First-principles data

Compound  Symmetry  System  Functional  Remark  Result
Be₂AsN₃  Cmc2₁  -  PET-OMAD-S (machine-learned potential)  -  V/N 9 Å³ per atom
BaSrCu2Ga2  P-3m1  on the lattice of BaSrPd2Ga2  LDA  doubtful: it relaxed to a cell whose proportions differ from the given one's by over 8%  N(E) within ~0.2 eV of EF 0.828 states/eV per atom
Zn3CdSTe3  Cm  -  Stillinger-Weber (force field)  -  shear modulus (VRH average) 26.33 GPa; VRH Young's modulus 69.54 GPa; highest phonon frequency at q = 0 for the cell used in the calculation 412.3 cm^-1; mixing energy relative to Zn₄STe₃ and Cd₄STe₃ in the I4̄2m structure 7.176 meV/atom; Poisson's ratio (Voigt–Reuss–Hill average) 0.321; longitudinal sound speed in the polycrystalline material 4.260 km s⁻¹
NaScAg₂Cl₆  R3  -  rev-vdW-DF2  doubtful  me* 2.56 m_0
HfNbAs  P4/nmm  -  r2SCAN  -  theoretical density 10.66 g/cc; mean NN distance 2.710 Å; a 3.829 Å; lattice constant c 7.360 Å; avg. NN distance at the Hf site (5 neighbors) 2.765 Å
BAlAs₂  Pmm2  (001) biaxial strain, ε = -1.5%  HSE06  without LO-TO splitting  highest Γ-point phonon frequency 652 cm^-1
Ba₄O₃  P4̄3m  -  LDA  -  shear modulus (VRH average) 9.40 GPa; VRH Young's modulus 26.03 GPa; C11 44.87 GPa; C12 33.66 GPa; C44 13.29 GPa; Poisson's ratio (Voigt–Reuss–Hill average) 0.384
CaCu₂SiS₄  I4̄2m  -  LDA  without LO-TO splitting  highest Γ-point phonon frequency 525 cm^-1